{"formula": "a single F adatom on Cu(111)", "xc": "DFT-PBEsol", "remark": "the same calculation in r2SCAN+rVV10 missed its lab check on barriers", "minimum activation energy for surface diffusion by hopping [eV]": 0.099}